Simulation summary

Compound & Symmetry & Theory & Unscreened plasma frequency [eV] & √⟨v_F²⟩ [×10⁵ m/s] & Resistivity–mean free path product (ρλ) [×10⁻¹⁶ Ω m²] & Lowest Drude plasma frequency [eV] & Highest plasma frequency ω$_p$ in any direction [eV] & Resistivity–mean free path product along the best axis [×10⁻¹⁶ Ω m²] \\
\hline
tetragonal SbSc$_2$Te & P4/mmm & r2SCAN+rVV10 & 4.13 & 5.97 & 17.6 & 4.07 & 4.25 & 17.3 \\